crystal; case; functional; remark; relative energy (polar Pca2_1 film = 0) [meV per formula unit]
monoclinic (P21/c) ZrO2 with Ge on 6.25% of the cation sites; clamped to the polar phase's (111) plane at +2% biaxial strain, in its own lowest orientation, one quasi-random Zr30Ge2O64 cell; r2SCAN; "not checked against measurements; the polar phase is strongly distorted"; 5.1
polar orthorhombic (Pca21) HfO2 with Mg on 3.12% of the cation sites and compensating vacancies on 1.56% of the O sites; in-plane cell vectors of the polar phase's (111) plane scaled by -2% biaxial strain, own orientation of lowest energy, one special quasi-random Hf31MgO63 cell; r2SCAN; not checked against measurements; 0.0
polar orthorhombic (Pca21) Hf0.5Zr0.5O2 with Al on 6.25% of the cation sites and compensating vacancies on 1.56% of the O sites; in-plane cell vectors of the polar phase's (001) plane scaled by 0% biaxial strain, own orientation of lowest energy, one special quasi-random Hf15Zr15Al2O63 cell; r2SCAN; not checked against measurements; 0.0
m-phase ZrO2 (P21/c) with a titanium content of 6.25% of all cations; in-plane cell vectors of the polar phase's (001) plane scaled by +2% biaxial strain, own orientation of lowest energy, one special quasi-random Zr30Ti2O64 cell; PBEsol; not checked against measurements; -80.7
Ce-doped t-HfO2 (P42/nmc, 6.25% Ce on cation sites); in-plane cell vectors of the polar phase's (111) plane scaled by +3% biaxial strain, own orientation of lowest energy, one special quasi-random Hf30Ce2O64 cell; PBEsol; "the same calculation in r2SCAN+rVV10 missed its lab check; the tetragonal cell is distorted, and is tetragonal only on average"; 2.0
scandium-doped Hf0.5Zr0.5O2, antipolar orthorhombic phase (Pbca), 6.25% of cation sites doped, 1.56% of oxygen sites vacant as compensation; in-plane cell vectors of the polar phase's (001) plane scaled by +2% biaxial strain, own orientation of lowest energy, one special quasi-random Hf15Zr15Sc2O63 cell; LDA; not checked against measurements; -24.8
ZrO2 in the tetragonal P42/nmc structure with Mg replacing 3.12% of the cations, charge-balanced by vacancies on 1.56% of the O sites; in-plane cell vectors of the polar phase's (111) plane scaled by -2% biaxial strain, own orientation of lowest energy, one special quasi-random Zr31MgO63 cell; PBEsol; the same calculation in r2SCAN+rVV10 missed its lab check; -3.6
HfO2 in the tetragonal P42/nmc structure with Ba replacing 3.12% of the cations, charge-balanced by vacancies on 1.56% of the O sites; in-plane cell vectors of the polar phase's (001) plane scaled by +2% biaxial strain, own orientation of lowest energy, one special quasi-random Hf31BaO63 cell; LDA; "the same calculation in r2SCAN+rVV10 missed its lab check; the tetragonal cell is distorted, and is tetragonal only on average"; 74.6